Calculated properties

Formula; Symmetry; System; Functional; Remark; Result
fourth transition state in the aqueous cleavage of the Si-O bond of Si(OH)F2-OSiH3 (a cluster model of SiO2) by acid hydrolysis with H3O⁺; -; "3 further explicit waters, etchant at 1 mol/L, associative path; at this point: Si-O breaks and H transfer"; B3LYP-D4/C-PCM; -; "silicon–oxygen separation along the bond to the leaving group 2.400 angstrom; magnitude of the imaginary wavenumber 35 1/cm"
O vacancy in a stack of orthorhombic Hf0.5Zr0.5O2 sandwiched between TiN(111) electrodes with an O excess of 5.6 nm⁻²; -; site bound to 1 Hf and 2 Zr in the o-Hf0.5Zr0.5O2 layer, 8.8 Å away from the electrode's terminating plane at interface 2, defect density 6.3 × 10¹³ cm⁻²; hybrid DFT (HSE06); "one site in one model; includes a false magnetism of the electrode"; "q at EF of the electrode 0.00 e; Bader electron transfer from the defect to the electrode 0.00; minimum distance across the vacancy between its Hf and Zr neighbors 3.47 angstrom"
clean 2×1-reconstructed Si(001); -; reaction NH3(g) → NH2* + H* (dissociative adsorption) at facing atoms of two dimer rows (bare Si and bare Si), cell area 2.36 nm²; transition-state theory on rev-vdW-DF2//r2SCAN+rVV10; "r2SCAN+rVV10 missed its lab check on barriers; the path was followed in a higher electronic state"; log10(kf/s⁻¹) at 1000 °C starting from the adsorbed pre-reaction complex 8.9
cubic BP; -; As incorporated on the P sublattice, μi = μi(pure element) for every species; hybrid DFT (HSE06); not checked against measurements; "formation energy for EF in the middle of the band gap 0.84 eV; favoured charge state with the Fermi energy at the middle of the band gap 0.00 e; ΔEf(q = 0) with the Fermi energy at the VBM 0.84 eV"
CuAl2; I4/mcm; antisite disorder, long-range order parameter 0.89, where 1 is ordered and 0 random; LDA on PBEsol geometries; -; "density of states at the Fermi level 0.33 states/(eV atom); energy per atom relative to the perfect crystal 0.033 eV/atom"
initially bare Ir(111), after adsorbing 23.6 H per nm²; -; 0.76 nm² cell; r2SCAN+rVV10; from a provisional projection; "arithmetic mean of the H-Ir ICOHP over added H atoms bonded to 1 Ir -3.62 eV; avg. H-Ir bond order from ICOBI, added H on 1 Ir 0.60"
clean Rh(111); -; "surface Rh atom (bonded to 2 H and 9 Rh; 0.1 Å above the adsorbate-free surface's top heavy atom; one of 2 alike) beside reacted Si2H6 (split into H2Si2 (on Rh) and 4 × H (on Rh)), coverage 1.01 × 10¹⁴ cm⁻²"; PBEsol ΔSCF on r2SCAN+rVV10 geometries; "its lab check passed, but had no case like this; other products may be lower"; "binding energy Eb of the rhodium 3d5/2 level with respect to the Fermi energy after calibration to one experimental line 306.83 eV; rhodium 3d5/2 core-electron binding energy shift (ΔCEBE) from the same level in the substrate -0.39 eV"
thermal ALD of NiAl on Al/Ni-terminated NiAl(110) from NiCp(NO), then Al(CH3)2Cl, then H2; -; doses: 10 Pa for 2 s then 100 Pa for 10 s then 100 Pa for 10 s, with 5 s purges; a mean-field microkinetic model on r2SCAN+rVV10//rev-vdW-DF2 (worse than guessing on published processes); "this model missed its lab check; the model has no sink for the precursor's carbon, so any that stays limits growth; saturation is unsure, as dense layers rebuild the surface; the cycles deposit an excess of the co-reactant's metal, with solid Al2O3 favoured; the co-reactant alone keeps depositing its own metal"; "net growth per cycle (GPC) of Al at 400 °C 9.6 atoms/nm²; net growth per cycle (GPC) of Ni at 400 °C 0.068 atoms/nm²"
reaction Al(Cp)* → Al* + (Cp)* on Al/Co-terminated CoAl(110); -; -; rev-vdW-DF2; this method missed its lab check; "ETS − EIS, with the adsorbed reactant as initial state 0.97 eV; ETS − E(gas-phase reactant) -2.03 eV"
amorphous InGaZnO4 with a low mass density of 5.24 g cm⁻³; -; "Zn atom (bonded to 5 O; 3.26 Å from the defect) at an O vacancy holding one H (charge +1; as H on metal; the missing O was bonded to 2 Ga and 2 Zn; nearest metals Ga at 1.8 Å, Ga at 1.9 Å, Zn at 2.6 Å, Zn at 3.3 Å and Zn at 3.6 Å)"; DFT (r2SCAN); "not checked against measurements; a learned potential made the glass; without the cell's charged background, about 0.2 eV higher per unit of positive charge; with the core hole its sign may differ"; "initial-state chemical shift of the Zn 1s binding energy from its mean in the defect-free film -0.31 eV; Zn 1s binding energy shift without final-state effects, relative to the same atom in the absence of the defect 0.02 eV"
fluorinated beta-Ga2O3(010), 11.6 F/nm²; -; ligand transfer F* + NbCl5 → Cl* + NbFCl4, which hands Cl to a top Ga atom (originally bonded to 3 F and 2 O), 1.37 nm² supercell; r2SCAN+rVV10; the surface is metastable, as it has a lower form; "zero-point vibrational energy correction to the barrier from the adsorbed state 0.00 eV; ΔZPE‡ (separated reactants → TS) 0.03 eV; zero-point energy correction to the pre-reaction adsorption energy 0.03 eV"
gas-phase dissociation ZrMeCl3⁺ → ZrCl3⁺ + CH3; -; -; ωB97M-V//ωB97X-D3(BJ); not checked against measurements; D(0 K) 1.23 eV
a-Si3N4 with an areal density of 4.3 per nm² for NH2 and 4.3 per nm² for NH; -; bis(tert-butylimido)bis(dimethylamido)molybdenum adsorbed, surface cell area 2.33 nm²; transition-state theory on HSE06-D3(BJ)//r2SCAN+rVV10; "not checked against measurements; one patch of a glass that a learned potential made; the slab has a lower form"; "activation energy of non-dissociative desorption at 250 °C (Arrhenius) 1.11 eV; log10 k_des (k_des in s⁻¹) for desorption of the intact molecule at 150 °C 5.7; log10 k_des (k_des in s⁻¹) for desorption of the intact molecule at 250 °C 8.3; log10 k_des (k_des in s⁻¹) for desorption of the intact molecule at 350 °C 10.0; log10 k_des (k_des in s⁻¹) for desorption of the intact molecule at 450 °C 11.2"
gas-phase dissociative ionization e⁻ + GeEt2 → GeEt + C2H5⁺ + 2 e⁻; -; -; PBE0-D3(BJ)//ωB97X-D3(BJ); not checked against measurements; thermochemical threshold at 0 K 10.63 eV
amorphous gallium zinc oxide with an atomic Ga:Zn ratio of 1:5; -; "Zn atom (with a share of the trapped electrons; neighbours O at 2.07, 2.17 and 2.21 Å; H at 1.74 Å; nearest metal Zn at 2.43 Å; 1.69 Å from the defect) at an O vacancy holding one H (charge -1; as H on metal; the missing O was bonded to 4 Zn; nearest metals Zn at 1.7 Å, Zn at 2.1 Å, Zn at 2.2 Å, Zn at 2.7 Å and Ga at 3.1 Å)"; DFT (r2SCAN); "such values missed their lab check; a learned potential made the glass; it may ionize in a larger cell; metals trap two of the electrons, and in HSE06 such forms are almost never as stable as charge +1"; "C_Q (e²qQ/h) of ⁶⁷Zn -13.0 MHz; EFG tensor asymmetry 0.70"
an isolated pair of neutral Br and Zr atoms; -; lowest electronic state found, relative to the separate atoms; scalar-relativistic MP2; "not checked against measurements; less sure, as one determinant describes the pair poorly"; "pair interaction energy at an interatomic distance of 2 Å -1.731 eV; pair interaction energy at an interatomic distance of 2.2 Å -3.618 eV"
SiI4(a) → SiI3(a) + I(a) on the Si-terminated (10-12) face of NbSi2; -; -; harmonic transition-state theory on optB88-vdW//rev-vdW-DF2; "the same calculation in rev-vdW-DF2 missed its lab check on barriers; it probably has a faster way to split"; "log10 of the rate constant of the forward reaction in s⁻¹ at 200 °C 11.2; log10 of the rate constant of the forward reaction in s⁻¹ at 300 °C 11.4; log10 of the rate constant of the forward reaction in s⁻¹ at 400 °C 11.6; common logarithm of the rate constant of the back reaction in s⁻¹ per site, at 300 °C and unit coverages -2.5; log10 γ at 300 °C, γ = reaction probability per gas-surface collision 0.0"
hydroxylated MgO(111), with 13.1 bridging OH per nm²; -; "band of the torsion of CH3 bonded to Si (mixed with the motion of the slab's own bonds; 2 modes per cell) at the reacting site after the step O-H* + SiMe3(NMe2) → O-SiMe3* + HNMe2, 0.9 nm² surface cell"; rev-vdW-DF2; "not checked against measurements; the product may have lower forms; less sure, as it couples to atoms that were held"; IR band intensity per simulation cell (electric field along the surface normal) 0.0 km/mol
neutral S atom interacting with a neutral Ti atom in vacuum; -; pair energy minus the sum of the isolated-atom energies, lowest state found; scalar-relativistic Hartree-Fock; not checked against measurements; "pair interaction energy at an interatomic distance of 1 Å 75.42 eV; pair interaction energy at an interatomic distance of 1.1 Å 49.62 eV; pair interaction energy at an interatomic distance of 1.2 Å 33.08 eV; pair interaction energy at an interatomic distance of 1.3 Å 22.04 eV; pair interaction energy at an interatomic distance of 1.4 Å 13.98 eV; pair interaction energy at an interatomic distance of 1.5 Å 8.550 eV"
atomic F adsorbed on InP(100)-(2×2), ending in P dimers with one H each; -; coverage 0.72 per nm²; r2SCAN+rVV10; a bond of the surface opens; "surface distortion energy 1.86 eV; interaction energy between the distorted adsorbate and distorted surface -5.27 eV; adsorption energy contribution from nonlocal vdW correlation -0.04 eV; ΔE_ZPE on adsorption 0.04 eV; ω_max of the adsorbate (harmonic) 334 1/cm"
SiBr4 adsorbed on bare CoSi2(111), ending in a Si-Co-Si trilayer; -; coverage 0.91 per nm², intact; rev-vdW-DF2; "not checked against measurements; at best metastable, as a reacted form is lower in r2SCAN+rVV10"; adsorption energy E_ads (negative = exothermic) -0.48 eV
perovskite-structured SrZrO3; -; film orientation: (001), biaxial strain: -2%, space group: P21/m, axes: pseudocubic with a ≤ b, single domain, fixed strain, 0 K; DFT (LDA); not checked against measurements; "large-signal εr (E ⊥ film plane, ±1 MV/cm) 39.0; induced polarization along the film normal at E = 1 MV/cm 3.36 μC cm⁻²; out-of-plane energy storage density at 1 MV/cm 1.65 J/cm³"
encounter complex of MoOF4 and Si(NH2)(OSiH3)3 on the gas-phase pathway to Mo(NHSi(OSiH3)3)(OH)F4; -; "singlet; second reactant: a molecular model of an amino group on oxide; surface modeled: silicon oxynitride"; ωB97X-D3(BJ); -; "H-N bond length (bond that breaks during the reaction) 1.02 angstrom; H–N Mayer BO (bond cleaved in the reaction) 0.91; Mo–N separation for the bond created by the reaction 2.23 angstrom; MBO of the Mo–N bond that forms in the reaction 0.57; H–O separation for the bond created by the reaction 2.79 angstrom; MBO of the H–O bond that forms in the reaction 0.00"
amorphous In-Ga-Zn-O (In:Ga:Zn = 4:2:3); -; "In atom (bonded to 5 O; 3.74 Å from the defect) at an O vacancy holding two H (charge 0; as two H on metals; the missing O was bonded to 3 In; nearest metals In at 1.9 Å, In at 2.2 Å, In at 2.3 Å, Zn at 2.9 Å and Zn at 3.2 Å)"; DFT (r2SCAN); "such values missed their lab check, which had only other elements; a learned potential made the glass"; "QCC C_Q for In-115 326 MHz; EFG tensor asymmetry 0.19"